DFT results

We ran r²SCAN+rVV10//rev-vdW-DF2 on CH3CO* → CH2CO* + H* on Ir(111) already carrying 15.5 × 10¹⁴ Zn adatoms/cm² (surface cell area 1.03 nm²) (remark: not checked against measurements) and found that its reaction energy relative to isolated adsorbed species, without coadsorbate interactions is 0.97 eV.

When the band of the bend of GeH bonded to two Ge (mixed with the bend of H bonded to two Ge; the lower in wavenumber of 2 such; one mode per cell) at the reacting site after the step H* + H* → H2(g) (with both atoms from the first of two neighbouring top atoms that aren't dimerised (GeH-H and GeH-H); each site atom also has an outer H) on Ge(001)(2×1)-H (cell area 2.6 nm²) is calculated with r²SCAN+rVV10 (remark: the product may have lower forms), the participation of the named motion in the band is 59 %.

When Ru_6 cluster on 1L-MoS2 (best structure from the search, no reaction with the substrate) is calculated with DFT (PBEsol) (remark: the same calculation in r2SCAN+rVV10 missed its lab check; its magnetic state differs between methods), the energy released per atom when isolated adatoms aggregate into the cluster (positive if exothermic) is 1.41 eV, the detachment energy of one atom to an isolated adatom is 1.82 eV, the excess energy per atom relative to the bulk metal is 2.60 eV, the per-atom atomization energy of the supported cluster, to free atoms and the bare surface is 5.17 eV and the fragmentation energy, N → 3 + 3 atoms, both fragments adsorbed is 1.72 eV.

We ran rev-vdW-DF2 on an adatom of W on free-standing monolayer WS2 (2H) under 2% biaxial compression (remark: the same atoms are lower as another defect; not checked against measurements) and found that its binding energy of the free neutral atom to the sheet (positive if bound) is 1.58 eV.

When CrB-type CaSi is calculated with RPBE (remark: not checked against measurements), the a-axis ρ₀λ figure of merit in the constant-mean-free-path approximation is 27.5 ×10⁻¹⁶ Ω m², the b-axis ρ₀λ figure of merit in the constant-mean-free-path approximation is 46.2 ×10⁻¹⁶ Ω m², the c-axis ρ₀λ figure of merit in the constant-mean-free-path approximation is 19.2 ×10⁻¹⁶ Ω m² and the (ρ₀λ)_avg, average over transport directions, constant mean free path is 27.2 ×10⁻¹⁶ Ω m².

We ran HISS on O-vacancy defect in low-density a-InGaZnO4 (5.53 g cm⁻³) (remark: a learned potential made the glass; not checked against measurements) and found that its σ over sites of the lowest single-hop barrier for vacancy migration, charge +2 is 0.44 eV.

We ran r2SCAN meta-GGA on an additional silicon atom in the amorphous Ta50C25N25 matrix (inserted into the largest voids, then relaxed, average over sites) (remark: this method missed its lab check; a learned potential made the glass; other atoms move most in some hops; some hops don't start from their lowest state; the glass settled further at some sites; single hops understate the barrier to diffusion) and found that its lowest single-hop migration barrier is 1.74 eV and its solution energy at the saddle point of the lowest-barrier hop, relative to bulk Si is 2.41 eV.

When the reaction C2H5O* + H2O → EtOH + OH* at a full inhibitor layer of ethanol (bound by EtOH + OH* → C2H5O* + H2O; 3.4 per nm²) on amorphous SiO2 surface with an OH density of 4.1 nm⁻² (A = 1.45 nm², P = 10 Pa) is calculated with transition-state theory on r²SCAN+rVV10 (remark: this method missed its lab check on layers' densities and losses; a lower path may exist; one patch of a glass that a learned potential made; the slab has a lower form), the log10(r_net / s⁻¹) per site at 150 °C, competing reactions neglected is -10.5, the log10(r_net / s⁻¹) per site at 250 °C, competing reactions neglected is -8.3, the log10(r_net / s⁻¹) per site at 350 °C, competing reactions neglected is -6.9 and the log10(r_net / s⁻¹) per site at 450 °C, competing reactions neglected is -5.8.

When e + SiCl2(PH3) → PH3 + SiCl2+ + 2e (dissociative ionization, gas phase) is calculated with B2GP-PLYP-D3(BJ)//ωB97X-D3(BJ) (remark: not checked against measurements), the thermochemical reaction threshold ΔE(0 K) is 9.87 eV.

We ran rev-vdW-DF2 on the reaction SiCl3* → SiCl2* + Cl* on Si-terminated ZrSi2(021) (axes c < a < b) (remark: the barrier may be too low, as DFT didn't follow the whole path) and found that its Cl-Si separation at the saddle point for the dissociating bond is 2.75 Å, its absolute value of the transition-state imaginary frequency, frozen slab is 43 cm⁻¹, its net adsorbate charge at the transition state from Bader analysis is -0.79 e and its change in forward activation energy on including zero-point energy is -0.03 eV.

We ran rev-vdW-DF2 on the reaction 3/4 TiSi2(s) + SiHCl3(g) → 5/2 Si(s) + 3/4 TiCl4(g) + 1/2 H2(g) (remark: this method missed its lab check, putting depositions too far uphill) and found that its ΔEel for the reaction is -0.21 eV, its reaction free energy ΔG(T = 200 °C, pi = 1 bar for each gas) is -0.34 eV, its reaction free energy ΔG(T = 300 °C, pi = 1 bar for each gas) is -0.36 eV and its reaction free energy ΔG(T = 400 °C, pi = 1 bar for each gas) is -0.38 eV.

When vapor-phase N2H4 addition to VOCl3 producing V(NH2NH)(OH)Cl3 is calculated with PW6B95-D3(BJ)//ωB97X-D3(BJ) (remark: not checked against measurements), the ΔH‡(298 K) relative to separated reactants on the singlet surface is 80.6 kJ/mol.

When the intermediate in the aqueous cleavage of the Si-N bond of Si(NH2)2-NH in the ring Si(NH2)2NH(SiH2NH) (a cluster model of silicon nitride) by OH⁻ (3 further explicit waters, etchant at 1 mol/L, associative path; at this point: adduct) is calculated with B3LYP-D4/C-PCM, the Si(central)–N(leaving) bond length is 1.782 Å, the length of the new Si-O bond is 1.780 Å and the ∠(new bond, bond to LG) is 94 °.

We ran HSE06 hybrid DFT on a Hg atom occupying a Ga lattice site (Hg_Ga) in gallium nitride (GaN) (overall spin moment 2 μB when the defect charge is +1, 1 μB when it is 0) and found that its ΔQ (+1/0) is 2.27 amu^½ Å and its maximum displacement of any atom between the q = +1 and q = 0 geometries is 0.14 Å.

When the removal of one surface atom as PBr3(g) on clean (110) surface of InP following HBr adsorption to a coverage of 4.1 molecules/nm² (1.47 nm² surface cell) is calculated with r²SCAN+rVV10 (remark: not checked against measurements; an upper bound), the energy required for removal at the least strongly held site found, any ligands being taken from the surface is 6.27 eV.

We ran ωB97M-V//ωB97X-D3(BJ) on formation of the Cl⁺ fragment ion from gaseous TaCl2Br⁺ by neutral loss of TaClBr (remark: not checked against measurements; a ground state's spin is unsure) and found that its fragmentation energy at 0 K is 10.33 eV.

We ran r²SCAN on r²SCAN+rVV10 geometries on a C atom (in C7H10Ru; bonded to H, 2 C and Ru; one of 4 alike) of the adsorbed product of the step Si-H* + Ru(EtCp)(dmpd) → Si-Ru(EtCp)* + Hdmpd (dmpd = 2,4-dimethylpentadienyl) on H-terminated Si(100)-(2×1) (one H per dimer atom) (0.85 nm⁻² coverage) (remark: the product may have lower forms) and found that its ground-state partial charge on C from Bader analysis is -0.09 e, its q_Bader(C) with the core hole (hole charge included) is -1.20 e, its adsorbate's uptake of Bader electrons in response to core ionisation (overstates the charge transfer) is 0.43 and its initial-state C 1s CLS range over like atoms (max − min) is 0.10 eV.

When thermal ALD of Mo on Mo(321) from Mo(N(CH3)2)4, then O2, then H2 (doses: 10 Pa for 2 s then 100 Pa for 10 s then 100 Pa for 10 s, with 5 s purges) is calculated with a mean-field microkinetic model on optB88-vdW//rev-vdW-DF2 (worse than guessing on published processes) (remark: this model missed its lab check; every site acts as a step edge in the model; the model has no sink for the precursor's carbon, so any that stays limits growth; saturation is unsure, as dense layers rebuild the surface), the ALD window lower temperature limit, 50–400 °C scan is 375 °C.

When a bilayer of MoSSe (Se-Mo-S from the bottom) on MoSSe (S-Mo-Se from the bottom) in AbA BcB stacking (sites lettered from the bottom, anions in capitals, in an applied vertical field D/ε0, positive upward, atoms held fixed, steps are vacuum above minus below, without the applied field's own drop) is calculated with r²SCAN+rVV10 (remark: not checked against measurements), the potential step ΔV under a vertical field of 2 V/nm is 2096.7 mV.

We ran HSE06-D3(BJ)//r²SCAN+rVV10 on the reaction N-H* + MoF6 → N-MoF5* + HF on amorphous Si2N2O (1.7 NH2/nm², 3.4 OH/nm², 3.4 NH/nm²) (1.18 nm² supercell) (remark: not checked against measurements; its edge-sharing tetrahedra may be unusually reactive; one patch of a glass that a learned potential made; other bonds change too; the slab has a lower form) and found that its reaction energy between isolated reactants and isolated products is -0.18 eV.

When TiCl4 adsorbed on the Al-terminated Al3Ti(110) surface is calculated with detailed balance with unit sticking on rev-vdW-DF2 (remark: this method missed its lab check on binding energies), the log10(k_des/s⁻¹) at 200 °C is -6.9, the log10(k_des/s⁻¹) at 300 °C is -2.7 and the log10(k_des/s⁻¹) at 400 °C is 0.2.

When the reaction H2 → H* + H* on clean Cu(111) surface (0.88 nm² supercell) is calculated with rev-vdW-DF2//r²SCAN+rVV10 (remark: not checked against measurements), the ΔE, separated reactants → adsorbed products, annealed surface is -0.38 eV.

When the gas-phase ion-pair dissociation e⁻ + ZrOI2 → ZrI2⁺ + O⁻ + e⁻ is calculated with B2GP-PLYP-D3(BJ)//ωB97X-D3(BJ) (remark: not checked against measurements), the thermochemical reaction threshold ΔE(0 K) is 13.30 eV.

We ran rev-vdW-DF2 on Sn on P's site in free-standing monolayer phosphorene (remark: the same atoms are lower as another defect; such values missed their lab check) and found that its trap level Et − Ev (1+/0) is -0.75 eV, its donor ionization energy (1+/0) is 1.54 eV and its (+1/0) charge transition level relative to the vacuum level is -5.91 eV.

When an interstitial N atom in the subsurface layers of the Ni/Si-terminated NiSi(111) slab (axes b < a < c, the most weakly bound atom of an adsorbed layer of 10.4 N atoms/nm² (8 per cell), with the others left on the surface, most stable site 2.15 to 4.3 Å deep) is calculated with rev-vdW-DF2, the perpendicular height of nitrogen measured from the outermost atoms of the clean surface is -4.15 Å, the shortest N–Si distance is 1.74 Å, the shortest N–Ni distance is 1.95 Å, the nearest-neighbor N–N distance between this atom and the rest of the layer is 4.91 Å and the Bader effective charge of N is -1.83 e.

We ran harmonic transition-state theory on r²SCAN+rVV10//rev-vdW-DF2 on the reaction AlH2(CH2CHCH2)* → AlH(CH2CHCH2)* + H* on Al/Co-terminated CoAl(110) (remark: the same calculation in rev-vdW-DF2 missed its lab check on barriers; the slab's lower magnetic state isn't used) and found that its lg(k_fwd/s⁻¹) at 200 °C is 13.0, its lg(k_fwd/s⁻¹) at 300 °C is 13.0, its lg(k_fwd/s⁻¹) at 400 °C is 13.0, its 300 °C reverse rate constant per site at unit coverages, log10(k/s⁻¹) is 11.3 and its log10 γ at 300 °C, γ = reaction probability per gas-surface collision is 0.0.

We ran r²SCAN+rVV10 on ZnO (wurtzite), Mg content 50% of cation sites ((0001) epitaxial film, +2% biaxial strain, alloy modeled by one Zn24Mg24O48 SQS) (remark: not checked against measurements) and found that its piezoelectric coupling coefficient kt^2 is 31.4 %.

We ran PBE0-D3(BJ)/SMD//B3LYP-D4 on the aqueous cleavage of the Si-O bond of Si(OSiH3)(OH)2-OSiH3 (a cluster model of SiO2) by water (helped by F⁻) (3 further explicit waters, etchant at 1 mol/L, associative path) (remark: this method missed its lab check) and found that its largest free energy barrier at 25 °C measured from the reactants or any preceding minimum is 73.7 kJ/mol and its lg(k/s⁻¹) per bond from Eyring theory at 25 °C and c(etchant) = 1 mol/L is -0.1.

We ran ωB97M-V/SMD//B3LYP-D4 with 12 explicit outer waters on the aqueous half-reaction [SnCl3(OH)(H2O)2] + 2 e⁻ ⇌ [SnCl3(OH)]²⁻ + 2 H2O (remark: the method's mean absolute error on like measurements is 0.19 V; a species often fell apart among outer waters) and found that its E° vs SHE is -0.10 V.

We ran HSE06 hybrid DFT on missing O atom near the interface of amorphous Al2O3 with amorphous In3GaZn2O8 (6.8 Å deep in the a-In3GaZn2O8 layer measured from interface 1, bonded to 1 Ga, 1 In and 2 Zn) (remark: one site in one model; includes a wider rearrangement of the stack; not converged with the cell's size; an unsure charge correction; a lower structure may be missing; this method missed its lab check) and found that its U_eff = E(q+1) + E(q−1) − 2E(q) at q = +1 is -0.44 eV.

When an N atom (in C8H23N4Zr; bonded to 2 C and Zr, and to W of the surface; one of 2 alike) of reacted Zr(NMe2)4 (split into C8H23N4Zr (on W) and H (on W)) on bare W(110) (coverage 0.88 per nm²) is calculated with RPBE ΔSCF on r²SCAN+rVV10 geometries (remark: not checked against measurements; other products may be lower), the N 1s BE shift (adsorbate-free surface WF added, ref. N bonded to 2 C and Zr in TDMAZ gas) is 0.56 eV.

When the reaction [TaO(OH)4(H2O)]⁻ + HF ⇌ [TaF(OH)5]⁻ + H2O in aqueous solution is calculated with r²SCAN-D4/SMD//B3LYP-D4 with no outer waters (remark: not checked against measurements, and ωB97M-V/SMD's mean absolute error on binding constants is 8.1 log units), the base-10 logarithm of the equilibrium constant at 25 °C is 12.4.